DFT results

Formula & Space group & Case & Functional & Remark & Formation energy E$_f$ [eV] \\
\hline
hexagonal Zr$_5$Sb$_3$ & P6$_3$/mcm & neutral antisite Sb on the Zr sublattice (Sb$_{Zr}$) (5-fold site), 48-atom cell, Sb-rich & DFT (PBEsol) & - & -1.6 \\
trigonal Sn$_2$In$_7$Ag$_3$ & P3m1 & neutral antisite In on the Sn sublattice (In$_{Sn}$) (next to 3 Ag, 3 In and 6 Sn), 36-atom cell, from the pure elements & hybrid DFT (HSE06) & doubtful: it includes the strain energy of another functional's geometry & -0.1 \\
ScHfPt6 & P4/mmm & neutral H interstitial, 32-atom cell, from the pure elements & hybrid DFT (HSE06) & doubtful: it includes the strain energy of another functional's geometry & 0.3 \\
Hf5TiN5 & C2/m & neutral N vacancy (site 1 of 3), 33-atom cell, from the pure elements & DFT (PBEsol) & - & 3.4 \\
tetragonal SnPd$_5$Ge & P4/mmm & neutral Pd vacancy (V$_{Pd}$) (12-fold site), 28-atom cell, from the pure elements & r²SCAN+D3(BJ)-ATM & - & 1.3 \\
tetragonal GeS$_2$ & I$\bar{4}$2d & neutral Ge interstitial (Ge$_{i}$), 30-atom cell, Ge-rich & DFT (PBEsol) & - & 1.4 \\
monoclinic GaSn$_2$CuO$_4$ & C2/m & neutral O vacancy (V$_{O}$) (next to 1 Cu, 2 Ga and 1 Sn), 32-atom cell, from the pure elements & r²SCAN+D3(BJ)-ATM & - & 4.5 \\
ZrIr2In & P4/mmm & neutral Zr vacancy, 32-atom cell, from the pure elements & PET-MAD-S 1.6 (machine-learned potential) & - & 3.5 \\
orthorhombic Y$_3$AsS$_2$ & Immm & neutral S interstitial (S$_{i}$), 30-atom cell, from the pure elements & hybrid DFT (HSE06) & doubtful: it includes the strain energy of another functional's geometry & 1.0 \\
rhombohedral Y$_8$SbAs$_3$Te$_4$ & R$\bar{3}$m & neutral Y interstitial (Y$_{i}$), 32-atom cell, from the pure elements & SG4 & doubtful: it includes the strain energy of another functional's geometry & 3.8 \\
orthorhombic AlB$_2$PAs$_2$ & Imm2 & neutral antisite P on the As sublattice (P$_{As}$), 30-atom cell, from the pure elements & WC & doubtful: it includes the strain energy of another functional's geometry & -0.5 \\
cubic TaHfK$_2$O$_6$ & Fm$\bar{3}$m & neutral N in an interstitial position (N$_{i}$), 40-atom cell, from the pure elements & OFR2 & doubtful: it includes the strain energy of another functional's geometry & 1.1 \\
trigonal Sn$_2$In$_3$PtSr$_3$ & P31m & neutral antisite Sn on the In sublattice (Sn$_{In}$), 27-atom cell, from the pure elements & PET-OMat-S (machine-learned potential) & - & -0.1 \\
trigonal ordered Sn$_{0.25}$Ge$_{0.3125}$Si$_{0.4375}$ & P3m1 & neutral Si vacancy (V$_{Si}$) (site 2 of 7), 48-atom cell, from the pure elements & DFT (PBEsol) & doubtful: it includes the strain energy of another functional's geometry & 0.3 \\
orthorhombic Al$_2$CoTeO$_8$ & Cmmm & neutral O vacancy (V$_{O}$) (next to 2 Al and 1 Te), 24-atom cell, from the pure elements & hybrid DFT (HSE06) & doubtful & 2.3 \\
HfZrAsP & R3m & neutral N interstitial, 28-atom cell, from the pure elements & MS0 & doubtful: it includes the strain energy of another functional's geometry & 0.6 \\
trigonal Au$_2$TlKTe$_2$ & P$\bar{3}$m1 & neutral Au vacancy (V$_{Au}$), 24-atom cell, from the pure elements & SevenNet-0 (machine-learned potential) & - & -0.1 \\
In4Ga3P6As & Imm2 & neutral In vacancy (site 2 of 4), 28-atom cell, from the pure elements & DFT (r2SCAN) & - & 4.6 \\
triclinic MoVTa$_4$C$_4$ & P$\bar{1}$ & neutral Ta vacancy (Vac$_{Ta}$) (site 1 of 2), 30-atom cell, from the pure elements & PET-OMat-S (machine-learned potential) & - & 3.6 \\
rhombohedral VTa$_2$TiC$_3$ & R3m & neutral antisite vanadium on the Ta sublattice (site 2 of 2), 28-atom cell, from the pure elements & MACE-MPA-0 (machine-learned potential) & - & 0.4 \\
cubic In$_7$Te & Fm$\bar{3}$m & neutral antisite In on the Te sublattice (In$_{Te}$), 32-atom cell, Te-rich & hybrid DFT (HSE06) & doubtful: it includes the strain energy of another functional's geometry & 0.3 \\
PbCdSTe & Pmm2 & neutral Cd vacancy, 32-atom cell, from the pure elements & DFT-LDA & doubtful: it includes the strain energy of another functional's geometry & 0.4 \\
monoclinic ordered Hf$_{0.6}$Zr$_{0.4}$N & Cm & neutral Hf vacancy (V$_{Hf}$) (site 2 of 3), 30-atom cell, from the pure elements & DFT (PBEsol) & - & 3.2 \\
tetragonal Rb$_2$TeO$_4$ & I4/mmm & neutral O vacancy (V$_{O}$) (next to 1 Te), 35-atom cell, from the pure elements & DFT (r2SCAN) & - & 1.5 \\
monoclinic SnCd$_4$S$_3$Te$_2$ & Cm & neutral Te vacancy (V$_{Te}$) (next to 3 Cd and 3 Sn), 30-atom cell, from the pure elements & DFT (r2SCAN) & - & 1.4 \\
tetragonal Al$_8$Co$_4$Sc & I4/mmm & neutral antisite Co on the Al sublattice (Co$_{Al}$) (next to 6 Al and 4 Co), 26-atom cell, from the pure elements & hybrid DFT (HSE06) & doubtful: it includes the strain energy of another functional's geometry & 1.4 \\
triclinic GaIn$_4$BAs$_6$ & P1 & neutral In vacancy (V$_{In}$) (site 3 of 4), 36-atom cell, from the pure elements & DFT-LDA & doubtful: it includes the strain energy of another functional's geometry & 2.9 \\
tetragonal InPtRh$_2$ & I4/mmm & neutral In vacancy (V$_{In}$), 32-atom cell, from the pure elements & DFT (r2SCAN) & - & 2.9 \\
Ga5Al3N4P4 & Pm & neutral N vacancy (site 2 of 4), 32-atom cell, from the pure elements & r²SCAN+rVV10 & - & 2.8 \\
triclinic Pd$_5$S$_2$ & P$\bar{1}$ & neutral S vacancy (V$_{S}$), 28-atom cell, S-rich & AM05 & doubtful: it includes the strain energy of another functional's geometry & 2.1 \\
Pt9Pd2Sb & P4/mmm & neutral Pd-on-Pt antisite (site 4 of 4), 24-atom cell, from the pure elements & r²SCAN+D3(BJ)-ATM+SOC & doubtful: it includes the strain energy of another functional's geometry & -0.3 \\
monoclinic Pb$_7$SSe$_4$Te$_2$ & C2/m & neutral Li in an interstitial position (Li$_{i}$), 42-atom cell, from the pure elements & SCAN+rVV10 & doubtful: it includes the strain energy of another functional's geometry & -0.6 \\